Relaxed structures from a DFT study of an ordered monolayer of the carboxylic acid C12H24O2 (R-COOH → RCOO* + ½ H2, R = undecyl) on bare Au(111)

They can include metastable forms, forms that only their symmetry keeps from distorting, and reference structures, such as a clean host or a free molecule. Many lattices were held, and may come from another functional. Learned potentials proposed many of the starting structures, and made any amorphous part.

A slab (20 Au, 24 C, 46 H and 4 O atoms), relaxed in rev-vdW-DF2 with the first 10 atoms held:
94
Lattice="-1.4497 7.5328 0 -4.3491 -2.5109 0 0 0 42" pbc="T T F"
Au -4.349 -0.837 1
Au -1.45 -0.837 1
Au -2.899 1.674 1
Au -4.349 4.185 1
Au -1.45 4.185 1
Au -2.899 -1.674 3.367
Au -4.349 0.837 3.367
Au -1.45 0.837 3.367
Au -2.899 3.348 3.367
Au -1.45 5.859 3.367
Au -5.743 4.994 5.715
Au -2.859 4.959 5.739
Au -2.867 -0.005 5.752
Au -4.322 2.479 5.806
Au -1.398 2.467 5.766
Au -4.241 -0.927 8.105
Au -2.801 1.578 8.147
Au -4.286 4.128 8.146
Au -1.383 4.12 8.132
Au -2.806 6.624 8.055
O -4.037 -1.068 10.32
O -2.666 1.892 10.337
O -1.578 3.914 10.307
O -4.549 4.376 10.38
C -2.145 2.921 10.87
C -5.007 5.44 10.905
C -3.565 -2.031 12.425
C -2.176 2.987 12.39
H -1.363 0.202 12.55
H -4.294 2.64 12.561
H -3.544 -0.969 12.717
H -1.221 2.553 12.739
H -2.141 4.052 12.67
H -3.32 1.205 12.831
H -4.1 5.023 12.805
H -1.877 6.255 12.804
C -0.452 -0.197 13.032
C -3.365 2.288 13.041
C -0.5 0.039 14.544
C -3.398 2.547 14.548
H -0.507 1.131 14.732
H -3.413 3.641 14.726
H -2.631 -0.236 14.801
H -1.178 4.773 14.81
H -2.457 2.192 15.009
H -5.362 4.691 15.002
H -4.568 0.818 15.132
H -3.13 5.845 15.116
C -1.692 -0.59 15.261
C -4.584 1.917 15.273
C -1.708 -0.273 16.757
C -4.606 2.237 16.768
H -1.724 0.826 16.892
H -4.626 3.337 16.901
H -3.833 -0.568 17.037
H -2.382 4.452 17.042
H -3.659 1.903 17.232
H -2.21 6.92 17.217
H -1.407 3.03 17.409
H -4.307 5.542 17.402
C -2.886 -0.889 17.51
C -1.436 4.132 17.517
C -2.908 -0.525 18.994
C -1.461 4.495 19.001
H -2.944 0.578 19.096
H -1.497 5.597 19.104
H -0.68 1.671 19.278
H -3.582 4.178 19.281
H -1.957 -0.835 19.465
H -4.859 1.674 19.474
H -4.036 -2.243 19.668
H -2.589 2.776 19.673
C -4.079 -1.14 19.758
C -2.633 3.879 19.763
C -4.115 -0.754 21.237
C -2.671 4.264 21.242
H -4.164 0.348 21.325
H -2.721 5.367 21.33
H -1.883 1.424 21.495
H -4.788 3.932 21.498
H -3.166 -1.049 21.722
H -1.722 3.97 21.727
H -0.884 0.039 21.927
H -3.79 2.546 21.927
C -0.94 1.142 21.997
C -3.846 3.648 22
C -0.993 1.556 23.467
C -3.899 4.059 23.471
H -1.022 2.654 23.567
H -3.926 5.157 23.573
H -4.455 -1.311 24.014
H -1.884 1.149 23.973
H -4.792 3.654 23.974
H -3.014 3.7 24.018

A slab (20 Au, 24 C, 46 H and 4 O atoms), relaxed in rev-vdW-DF2 with the first 10 atoms held:
94
Lattice="-1.4497 7.5328 0 -4.3491 -2.5109 0 0 0 42" pbc="T T F"
Au -4.349 -0.837 1
Au -1.45 -0.837 1
Au -2.899 1.674 1
Au -4.349 4.185 1
Au -1.45 4.185 1
Au -2.899 -1.674 3.367
Au -4.349 0.837 3.367
Au -1.45 0.837 3.367
Au -2.899 3.348 3.367
Au -1.45 5.859 3.367
Au -4.334 2.446 5.746
Au -5.778 5.002 5.716
Au -2.857 5.013 5.748
Au -2.865 -0.035 5.805
Au -1.429 2.472 5.767
Au -4.329 4.142 8.039
Au -4.338 -0.909 8.105
Au -2.939 1.641 8.13
Au -1.478 4.144 8.15
Au -2.868 6.658 8.187
O -4.127 -1.176 10.288
O -2.862 1.853 10.325
O -1.712 3.839 10.349
O -2.215 6.802 10.386
C -0.074 0.225 10.854
C -2.235 2.809 10.885
H -4.166 5.055 12.062
C -5.259 5.088 12.241
C -2.06 2.721 12.395
H -2.383 0.584 12.532
H -1.093 5.471 12.495
H -0.967 2.76 12.557
H -3.982 -1.504 12.791
H -2.457 3.655 12.828
H -3.762 1.556 13.031
C -1.375 6.388 13.039
C -2.661 1.5 13.082
H -2.479 6.384 13.088
H -4.046 3.845 14.414
C -2.201 1.423 14.538
C -5.151 3.874 14.458
H -1.094 1.386 14.562
H -2.495 -0.706 14.811
H -1.037 4.267 14.828
H -5.404 4.828 14.959
H -2.475 2.36 15.06
C -2.748 0.238 15.331
C -1.302 5.223 15.316
H -3.852 0.285 15.357
H -2.409 5.247 15.354
H -1.099 0.153 16.722
C -5.099 2.723 16.741
H -3.993 2.694 16.704
C -2.204 0.199 16.759
H -1.003 3.118 17.117
H -3.931 5.614 17.103
H -5.357 3.682 17.229
H -2.446 1.153 17.266
C -2.727 -0.962 17.602
H -3.832 -0.919 17.647
C -1.255 4.078 17.605
H -2.36 4.111 17.653
C -2.16 -0.966 19.022
H -3.932 1.543 18.975
C -5.037 1.579 19.024
H -2.506 6.52 18.972
H -0.948 1.978 19.416
H -3.881 4.455 19.401
H -2.397 -0.003 19.513
H -5.284 2.542 19.51
H -3.779 -2.073 19.937
C -1.191 2.943 19.9
C -4.124 5.418 19.888
H -2.295 2.982 19.956
H -3.854 0.415 21.252
C -0.61 2.963 21.313
C -3.553 5.426 21.306
H -2.449 5.386 21.253
H -0.863 0.857 21.717
H -3.816 3.317 21.67
H -2.346 -1.145 21.796
H -0.85 3.929 21.795
C -1.102 1.821 22.202
H -5.159 4.31 22.234
C -4.056 4.271 22.173
H -2.205 1.859 22.271
H -2.364 4.267 23.547
H -3.747 -0.665 23.565
C -0.5 1.857 23.606
C -3.466 4.272 23.582
H -0.797 2.772 24.144
H -3.773 5.168 24.144
H -0.823 0.996 24.212
H -3.787 3.389 24.159

A slab (20 Au, 24 C, 46 H and 4 O atoms), relaxed in rev-vdW-DF2 with the first 10 atoms held:
94
Lattice="-1.4497 7.5328 0 -4.3491 -2.5109 0 0 0 42" pbc="T T F"
Au -4.349 -0.837 1
Au -1.45 -0.837 1
Au -2.899 1.674 1
Au -4.349 4.185 1
Au -1.45 4.185 1
Au -2.899 -1.674 3.367
Au -4.349 0.837 3.367
Au -1.45 0.837 3.367
Au -2.899 3.348 3.367
Au -1.45 5.859 3.367
Au -2.857 -0.058 5.708
Au -4.347 2.471 5.749
Au -1.394 2.476 5.745
Au -5.767 4.982 5.794
Au -2.87 4.975 5.772
Au -2.84 1.574 8.035
Au -4.276 -0.928 8.141
Au -4.3 4.025 8.117
Au -2.859 6.604 8.112
Au -1.414 4.052 8.181
O -1.594 -0.621 10.308
O -3.886 -0.519 10.308
O -4.159 3.99 10.304
O -1.869 3.894 10.409
C -2.734 -0.445 10.847
C -3.035 3.92 10.907
C -2.741 -0.13 12.337
H -1.356 1.537 12.391
C -3.154 3.833 12.426
H -3.649 0.462 12.534
H -0.602 -0.026 12.648
H -3.246 2.759 12.673
H -4.118 4.287 12.708
H -1.817 5.481 12.788
H -2.896 -1.096 12.851
C -1.501 0.565 12.895
H -1.072 3.901 12.984
C -1.997 4.468 13.188
C -1.645 0.737 14.409
H -2.57 1.31 14.621
H -4.665 -0.084 14.686
C -2.26 4.535 14.692
H -3.891 -1.652 14.915
H -1.808 -0.255 14.871
H -3.205 5.083 14.876
C -0.475 1.42 15.113
H -2.426 3.518 15.091
H -5.315 3.716 15.059
H -4.534 2.152 15.29
C -1.131 5.212 15.467
C -0.686 1.531 16.623
H -1.625 2.086 16.818
H -3.721 0.71 16.94
H -0.845 0.522 17.046
C -1.388 5.302 16.97
H -2.333 5.853 17.146
H -2.947 -0.855 17.173
H -4.439 4.484 17.328
C -3.886 -0.298 17.361
H -1.557 4.289 17.379
H -3.661 2.919 17.562
C -4.606 3.47 17.739
C -4.113 -0.192 18.868
H -0.703 2.876 19.058
H -2.801 1.497 19.182
C -4.862 3.565 19.242
H -4.276 -1.201 19.289
H -2.025 -0.067 19.403
H -1.457 6.628 19.416
C -2.962 0.488 19.604
H -3.566 5.259 19.608
H -5.033 2.553 19.653
H -2.786 3.694 19.835
C -3.731 4.243 20.014
C -3.163 0.599 21.116
H -4.099 1.154 21.323
H -1.853 2.293 21.371
H -3.311 -0.408 21.548
C -3.992 4.332 21.518
H -1.065 0.736 21.596
H -4.932 4.891 21.691
C -1.995 1.292 21.815
H -4.174 3.319 21.923
H -2.662 5.996 21.874
H -1.932 4.42 22.175
C -2.865 4.999 22.305
C -2.17 1.418 23.326
H -3.1 1.955 23.574
H -2.223 0.428 23.806
H -1.333 1.969 23.787
C -3.182 5.135 23.793
H -4.114 5.705 23.946
H -3.321 4.149 24.264
H -2.377 5.655 24.337

A slab (12 Au, 12 C, 23 H and 2 O atoms), relaxed in rev-vdW-DF2 with the first 6 atoms held:
49
Lattice="0 5.0219 0 -4.3491 -2.5109 0 0 0 42" pbc="T T F"
Au -1.45 -0.837 1
Au -2.899 1.674 1
Au 0 1.674 1
Au -2.899 -1.674 3.367
Au -1.45 0.837 3.367
Au 0 3.348 3.367
Au -1.454 2.494 5.736
Au -2.922 0.009 5.767
Au -4.32 2.514 5.769
Au -1.45 -0.832 8.071
Au -0.004 1.703 8.127
Au -2.897 1.701 8.178
O -0.279 1.554 10.321
O -2.569 1.529 10.403
C -1.403 1.419 10.904
H -3.54 -1.467 12.421
H -1.472 -0.079 12.382
C -1.335 1.021 12.377
H -2.213 1.44 12.896
H -4.277 -0.022 13.116
C -0.021 1.387 13.062
H -4.315 2.188 14.384
C -4.234 -1.731 14.457
H -2.072 3.365 14.468
C -2.912 -1.366 15.131
H -0.727 1.101 15.1
H -2.844 -0.264 15.232
H -2.772 1.906 16.395
C -2.718 3.008 16.501
H -0.556 3.122 16.494
H -3.559 -1.734 17.165
C -1.396 3.387 17.166
H -1.349 -0.534 17.283
H -1.233 1.624 18.413
H -3.373 0.331 18.512
C -1.184 2.725 18.528
C -4.21 0.599 19.186
H -2.022 2.993 19.2
H -4.166 1.701 19.293
H -4.028 -1.149 20.454
H -1.828 0.075 20.521
C -3.986 -0.046 20.554
C -2.658 0.354 21.196
H -0.468 2.739 21.232
H -2.619 1.455 21.282
H -2.456 -1.377 22.511
C -2.438 -0.275 22.571
H -1.469 0.021 23.003
H -3.228 0.029 23.277

A slab (12 Au, 12 C, 23 H and 2 O atoms), relaxed in rev-vdW-DF2 with the first 6 atoms held:
49
Lattice="0 5.0219 0 -4.3491 -2.5109 0 0 0 42" pbc="T T F"
Au -1.45 -0.837 1
Au -2.899 1.674 1
Au 0 1.674 1
Au -2.899 -1.674 3.367
Au -1.45 0.837 3.367
Au 0 3.348 3.367
Au -4.313 2.524 5.732
Au -2.897 0.025 5.769
Au -1.429 2.492 5.772
Au -4.25 -0.805 8.136
Au -1.377 4.214 8.071
Au -2.812 1.721 8.175
O 0 1.34 10.324
O -3.221 1.858 10.394
C -3.943 -2.239 10.888
H -0.963 4.404 12.213
C -0.086 0.052 12.318
H -1.185 1.893 12.4
H -3.672 1.987 12.867
C -0.483 1.334 13.042
H -3.94 -0.53 13.155
H -2.027 0.47 14.29
C -1.115 1.087 14.411
H -2.128 2.995 14.464
H -0.432 0.492 15.049
C -1.473 2.391 15.122
H -0.553 2.994 15.259
H -3.082 1.606 16.338
H -3.143 -0.895 16.493
C -2.158 2.201 16.475
H -1.509 1.596 17.137
C -2.503 3.519 17.163
H -1.576 4.11 17.308
H -4.129 -2.272 18.366
C -3.203 -1.681 18.509
H -4.198 0.241 18.522
C -3.548 -0.358 19.19
H -2.562 2.736 19.18
H -2.622 0.237 19.318
H -0.804 1.388 20.427
C -4.23 -0.522 20.549
H -0.894 3.898 20.546
H -3.575 -1.108 21.222
C -0.229 3.319 21.214
H -3.658 1.412 21.317
H -1.819 2.569 22.509
C -0.887 3.154 22.583
H -1.137 4.127 23.035
H -0.218 2.621 23.28

A slab (12 Au, 12 C, 23 H and 2 O atoms), relaxed in rev-vdW-DF2 with the first 6 atoms held:
49
Lattice="0 5.0219 0 -4.3491 -2.5109 0 0 0 42" pbc="T T F"
Au -1.45 -0.837 1
Au -2.899 1.674 1
Au 0 1.674 1
Au -2.899 -1.674 3.367
Au -1.45 0.837 3.367
Au 0 3.348 3.367
Au -4.344 -2.502 5.739
Au -2.93 0.017 5.764
Au -1.449 2.48 5.77
Au -1.484 -0.843 8.063
Au -2.97 1.649 8.141
Au -0.069 1.65 8.175
O -2.862 2.012 10.327
O -3.933 -0.984 10.384
C -3.179 3.131 10.859
H -1.474 3.775 11.872
C -2.475 3.409 12.182
H -3.415 0.29 12.571
H -2.304 2.441 12.675
C -3.144 -0.626 13.126
H -0.835 1.164 13.113
C -0.019 1.316 13.841
H -2.401 -0.333 13.888
H -4.127 -2.198 14.242
H -0.642 3.24 14.619
C -0.466 2.214 14.996
H -2.581 1.753 15.068
H -3.976 -0.212 15.714
C -1.708 1.739 15.745
H -1.577 0.68 16.044
H -2.066 3.645 16.706
H -4.156 2.314 17.013
C -2.009 2.575 16.989
C -3.299 2.176 17.7
H -1.159 2.496 17.694
H -3.27 1.092 17.929
H -3.543 -0.982 18.771
H -1.353 0.274 19.014
C -3.544 2.955 18.991
C -0.501 0.074 19.692
H -2.696 2.789 19.683
H -0.519 4.005 19.881
H -0.693 1.907 20.819
C -0.713 0.818 21.011
H -2.888 0.648 21.061
H -4.209 -1.897 21.684
C -2.019 0.444 21.709
H -2.041 -0.63 21.959
H -2.157 1.009 22.644

A slab (28 Au, 24 C, 46 H and 4 O atoms), relaxed in rev-vdW-DF2 with the first 14 atoms held:
102
Lattice="-7.2484 2.5109 0 -5.7987 -5.0219 0 0 0 42" pbc="T T F"
Au -8.698 -3.348 1
Au -5.799 -3.348 1
Au -10.148 -0.837 1
Au -7.248 -0.837 1
Au -4.349 -0.837 1
Au -1.45 -0.837 1
Au -5.799 1.674 1
Au -7.248 -4.185 3.367
Au -11.598 -1.674 3.367
Au -8.698 -1.674 3.367
Au -5.799 -1.674 3.367
Au -2.899 -1.674 3.367
Au -7.248 0.837 3.367
Au -4.349 0.837 3.367
Au -7.254 -2.558 5.731
Au -4.349 -2.535 5.734
Au -8.701 -0.037 5.726
Au -7.211 2.456 5.746
Au -10.153 -2.515 5.793
Au -5.771 -0.022 5.777
Au -2.904 -0.027 5.752
Au -8.678 -3.427 8.099
Au -5.808 -3.417 8.106
Au -7.25 -0.897 8.109
Au -4.372 -0.922 8.134
Au -1.399 -0.892 8.101
Au -10.13 -0.849 8.145
Au -5.803 1.627 8.225
O -8.887 -3.362 10.273
O -4.291 -1.161 10.359
O -10.058 -0.393 10.374
O -5.369 1.791 10.454
C -9.983 -3.201 10.91
C -3.479 -1.966 10.92
H -1.858 -0.099 11.939
H -8.341 -1.395 12.058
H -8.308 0.859 12.215
H -7.64 -2.969 12.394
C -9.799 -2.938 12.403
C -3.222 -1.725 12.399
C -1.875 -1.001 12.579
H -10.646 -2.32 12.74
C -8.447 -2.284 12.704
H -4.048 -1.119 12.805
H -3.204 -2.69 12.93
H -4.098 1.111 12.922
H -5.92 -4.145 13.588
H -6.749 -0.396 13.698
C -1.63 -0.61 14.037
H -6.721 1.798 13.992
H -6.086 -1.982 14.09
C -8.244 -1.886 14.164
C -0.256 0.016 14.273
C -6.867 -1.256 14.386
H -2.419 0.093 14.367
H -9.03 -1.175 14.481
H -8.984 1.007 14.682
H -8.355 -2.771 14.82
H -4.278 -3.125 15.278
H -5.071 0.635 15.329
C -5.839 -4.555 15.718
H -10.933 -2.216 15.719
H -4.457 -0.963 15.759
C -6.614 -0.798 15.82
H -6.611 -3.81 15.99
C -11.699 -1.459 15.973
C -5.22 -0.209 16.031
H -7.378 -0.052 16.109
H -7.451 2.118 16.396
H -6.755 -1.653 16.509
H -2.651 -2.098 16.926
H -9.199 -3.35 16.954
C -4.229 -3.492 17.409
H -9.326 -1.193 17.374
H -2.815 0.068 17.393
C -4.967 0.274 17.46
C -10.074 -0.421 17.635
H -4.981 -2.721 17.661
C -3.562 0.838 17.664
H -5.715 1.045 17.723
H -11.659 -1.817 18.112
H -5.136 -0.56 18.168
H -7.556 -2.282 18.535
H -8.277 1.482 18.503
H -7.658 -0.106 18.948
H -6.937 -3.873 18.97
C -9.089 -3.693 19.086
C -9.81 0.072 19.059
C -8.406 0.657 19.228
C -7.685 -3.111 19.255
H -3.316 -1.676 19.331
H -9.84 -2.929 19.36
H -9.955 -0.761 19.773
H -3.435 0.496 19.8
C -8.114 1.167 20.638
C -7.393 -2.609 20.668
H -6.399 -2.137 20.733
H -7.121 1.643 20.697
H -8.139 -1.864 20.984
H -1.614 -0.601 20.953
H -7.42 -3.431 21.399
H -8.134 0.347 21.373

A slab (28 Au, 24 C, 46 H and 4 O atoms), relaxed in rev-vdW-DF2 with the first 14 atoms held:
102
Lattice="-2.8994 10.0437 0 -4.3491 -2.5109 0 0 0 42" pbc="T T F"
Au -4.349 -0.837 1
Au -1.45 -0.837 1
Au -2.899 1.674 1
Au -4.349 4.185 1
Au -1.45 4.185 1
Au -5.799 6.696 1
Au -2.899 6.696 1
Au -2.899 -1.674 3.367
Au -4.349 0.837 3.367
Au -1.45 0.837 3.367
Au -5.799 3.348 3.367
Au -2.899 3.348 3.367
Au -4.349 5.859 3.367
Au -2.899 8.37 3.367
Au -4.347 2.525 5.709
Au -2.901 5.054 5.72
Au -2.882 0.017 5.756
Au -1.416 2.513 5.755
Au -5.817 5.06 5.765
Au -4.365 7.568 5.789
Au -4.338 -2.496 5.863
Au -2.918 1.803 8.139
Au -4.331 4.192 8.092
Au -1.446 4.263 8.143
Au -2.899 6.738 8.1
Au -4.376 -0.704 8.177
Au -1.487 -0.717 8.179
Au -5.788 6.721 8.212
O -3.055 6.433 10.269
O -1.796 -0.703 10.379
O -4.088 -0.648 10.389
O -5.34 6.337 10.422
C -2.941 -0.705 10.938
C -4.159 6.218 10.876
H -4.84 3.793 11.825
C -3.985 5.732 12.309
H -6.844 7.34 12.333
H -2.918 5.502 12.438
C -2.932 -0.801 12.459
C -4.836 4.509 12.669
H -1.909 -1.065 12.76
H -5.886 4.817 12.811
H -3.138 0.21 12.861
H -0.613 1.112 12.948
C -3.943 -1.821 12.998
H -4.222 6.573 12.984
H -5.279 1.929 13.625
H -3.257 3.469 13.707
C -4.282 3.828 13.923
H -3.148 8.405 14.172
C -5.12 2.662 14.441
H -5.45 7.43 14.442
C -6.497 7.786 14.423
H -4.171 4.578 14.732
H -1.776 5.537 14.727
C -3.045 9.181 14.956
H -3.626 -1.39 15.111
H -1.167 -0.476 15.138
H -3.492 1.55 15.34
H -1.19 2.59 15.433
C -4.479 1.956 15.638
H -3.563 6.656 15.928
H -5.842 5.609 16.011
C -0.988 3.345 16.22
C -2.504 8.517 16.222
H -4.269 2.701 16.431
H -1.977 3.751 16.507
C -3.386 7.385 16.744
H -6.717 6.766 17.017
H -4.385 7.784 17.009
H -3.708 -0.253 17.152
H -1.398 0.778 17.221
C -4.703 0.147 17.431
H -3.934 4.837 17.693
H -1.815 6.213 17.655
C -2.789 6.653 17.946
C -1.212 1.534 18.008
H -4.509 0.902 18.219
H -2.208 1.937 18.277
C -3.694 5.556 18.502
H -2.563 7.383 18.746
H -4.663 5.999 18.806
H -3.943 -2.051 18.976
H -4.516 9.008 18.97
C -0.6 0.85 19.231
H -4.21 2.977 19.374
H -2.113 4.369 19.388
C -3.091 4.796 19.685
C -1.462 -0.29 19.773
H -4.783 -0.911 20.03
H -2.466 0.1 20.018
C -3.994 3.678 20.203
H -4.97 4.104 20.497
H -2.876 5.505 20.508
H -2.752 8.681 20.786
C -3.762 9.071 21.001
H -2.423 2.461 21.105
H -4.383 8.227 21.339
C -3.393 2.91 21.379
H -4.057 2.097 21.714
H -0.771 -0.265 21.842
H -3.218 3.577 22.239

A slab (28 Au, 24 C, 46 H and 4 O atoms), relaxed in rev-vdW-DF2 with the first 14 atoms held:
102
Lattice="-7.2484 2.5109 0 -5.7987 -5.0219 0 0 0 42" pbc="T T F"
Au -8.698 -3.348 1
Au -5.799 -3.348 1
Au -10.148 -0.837 1
Au -7.248 -0.837 1
Au -4.349 -0.837 1
Au -1.45 -0.837 1
Au -5.799 1.674 1
Au -7.248 -4.185 3.367
Au -11.598 -1.674 3.367
Au -8.698 -1.674 3.367
Au -5.799 -1.674 3.367
Au -2.899 -1.674 3.367
Au -7.248 0.837 3.367
Au -4.349 0.837 3.367
Au -10.134 -2.571 5.749
Au -4.339 -2.545 5.716
Au -8.674 -0.055 5.723
Au -2.889 -0.033 5.72
Au -7.234 2.484 5.747
Au -7.213 -2.535 5.779
Au -5.827 -0.027 5.845
Au -8.657 -3.449 8.061
Au -5.707 -3.428 8.104
Au -10.082 -0.88 8.08
Au -4.312 -0.927 8.139
Au -1.429 -0.938 8.1
Au -5.774 1.577 8.187
Au -7.226 -0.92 8.314
O -8.513 -3.548 10.224
O -5.52 -3.453 10.321
O -11.515 -2.858 10.374
O -7.921 -1.365 10.558
C -8.3 -2.513 10.944
C -12.16 -1.897 10.906
H -4.395 0.927 12.082
H -0.971 -0.712 12.172
C -8.568 -2.73 12.439
C -12.29 -1.942 12.418
H -2.873 0.133 12.441
H -6.728 0.933 12.504
C -3.51 0.983 12.739
H -5.533 -3.531 12.766
H -9.13 -1.848 12.794
C -7.302 1.831 12.788
H -11.286 -1.991 12.872
H -7.591 -2.682 12.956
H -5.517 -0.599 13.71
H -9.279 0.375 13.9
H -3.994 -1.359 14.166
C -3.944 0.807 14.197
C -7.682 1.777 14.263
C -4.674 -0.524 14.424
H -7.755 -0.375 14.37
H -10.405 -3.38 14.497
H -1.065 0.137 14.521
C -8.419 0.482 14.59
H -3.068 0.867 14.872
H -6.776 1.86 14.893
H -6.709 -2.189 15.359
H -10.43 -1.091 15.589
H -5.164 -2.887 15.85
C -5.196 -0.718 15.849
C -8.914 0.378 16.029
C -5.875 -2.071 16.08
H -8.884 -1.78 16.074
H -5.906 0.093 16.094
H -2.367 -1.305 16.243
C -9.592 -0.962 16.303
H -4.361 -0.606 16.568
H -8.065 0.515 16.726
H -7.911 -3.734 17.024
H -11.6 -2.608 17.191
H -6.362 -4.415 17.516
C -6.411 -2.25 17.502
C -7.078 -3.604 17.743
H -10.052 -3.295 17.674
H -7.131 -1.442 17.726
C -10.116 -1.138 17.727
C -10.778 -2.5 17.926
H -3.588 -2.843 17.96
H -5.584 -2.119 18.226
H -9.283 -1.017 18.448
H -3.299 -0.242 18.659
H -6.981 0.814 18.708
C -7.612 -3.783 19.166
H -1.751 -0.921 19.152
H -5.436 0.122 19.188
C -11.325 -2.748 19.331
H -8.336 -2.978 19.392
C -2.476 -0.122 19.388
C -6.175 0.895 19.461
H -12.061 -1.964 19.587
H -6.786 -3.655 19.892
H -10.508 -2.648 20.071
C -3.011 -0.312 20.805
C -6.74 0.594 20.847
H -3.509 -1.288 20.923
H -7.239 -0.388 20.872
H -3.741 0.471 21.061
H -7.478 1.353 21.149
H -2.201 -0.257 21.549
H -5.945 0.584 21.61
